DFT results

Q: What does ωB97M-V//r2SCAN+rVV10 give for the reaction [C4H9S]* + Ru(tmm)(CO)3 → [C4H9S]Ru(tmm)(CO)2* + CO (Ru(tmm)(CO)3 = tricarbonyl(trimethylenemethane)ruthenium) at a full inhibitor layer of butanethiol (bound by BuSH → C4H9S* + H*; 0.8 per nm²) on bare a-HfO2 (1.19 nm² cell) (remark: not checked against measurements; an unconfirmed saddle; one patch of a glass that a learned potential made)?
A: The transition-state energy (relative to the separated reactants) is 0.49 eV and the activation barrier (from the adsorbed state) is 1.68 eV.